* MoSi2 (Pnma, #62): r2SCAN heat of formation -0.46 eV per atom [lab value: MoSi2 (I4/mmm): formation enthalpy -131.4 kJ/mol (298 K)]
* Cu4Ni3(100) (C2/m, #12), film 4.1 angstroms in thickness: BEEF-vdW net magnetization 0.14 μB per atom
* BiSrO3 (R3, #146), neutral vacancy on the Sr sublattice (site 2 of 2), 30-atom supercell: r2SCAN mean outward relaxation of the nearest neighbours around the defect 0.182 angstrom, displacement d_max of the most displaced host atom 0.366 angstrom
* Al3Y9N2 (P-3m1, #164), neutral vacancy on the Al sublattice (site 2 of 2), 28-atom supercell, elemental reference states: r2SCAN E_f 2.85 eV
* Al2La2Se, (11-20) slab, ≈9-Å-thick layer with the outermost La substituted by Y, indices in the ordered crystal's lattice basis: PBEsol electronic density of states near the Fermi level (within about 0.2 eV) 0.643 states/eV per atom
* Al3Cu4PtCo2 (P3m1, #156), neutral Cu-on-Co antisite defect (11-fold site), 30-atom supercell: r2SCAN+rVV10 electronic density of states near the Fermi level (within about 0.4 eV) 0.451 states/eV per atom, degree of spin polarisation around E_F -20.48 %, M_tot per cell 8.308 μ_B, largest local magnetic moment (spin contribution) 1.821 μ_B
* RuMnNbTi(110) (F-43m, #216), film 8.6 angstroms in thickness: LDA WF 4.75 eV
* ordered Sn0.2Si0.8 (I-4m2, #119), As dopant on a Si site (site 5 of 5), 1 out of 40: r2SCAN lattice parameter a 4.006 angstrom, cell parameter along the c axis 28.40 angstrom, ⟨d⟩ from the doped site to its 4 NNs 2.474 angstrom, atomic volume change ΔΩ/Ω_0 0.059 %
* PdCo6Fe(11-20) (P3m1, #156), film 5.0 angstroms in thickness: HSE06 theoretical bandgap 0.00 eV
* ordered Cd0.8Zn0.2Te(010) (Cm, #8), film 4.5 angstroms in thickness: r2SCAN specific surface energy 0.23 J/m²
* Au5MgAs (P4/mmm, #123), Ag dopant on an Au site (10-fold site), 1 out of 20: TM electronic density of states near the Fermi level (within about 0.4 eV) 0.364 states/eV per atom
* Cu5Ni(11-20) (P-3m1, #164), film 5.0 angstroms in thickness: PBEsol net magnetization 0.05 μB per atom
* SnTiZr, (001) slab, ≈8-Å-thick layer with the outermost Sn substituted by Pb, indices in the ordered crystal's lattice basis: WC WF 3.35 eV
* GaCa4P (P4/mmm, #123): PBEsol bulk modulus B_0 37 GPa
* monazite LaPO4, neutral vacancy on the La sublattice, 24-atom supercell: r2SCAN+rVV10 M_tot per cell 3 μ_B, largest local magnetic moment (spin contribution) 0.420 μ_B
* Au6NiMg (P4/mmm, #123): PBEsol+DMFT largest local d moment surviving at long times in the paramagnet 0.531 μ_B, max. d-shell μ_inst 0.994 μ_B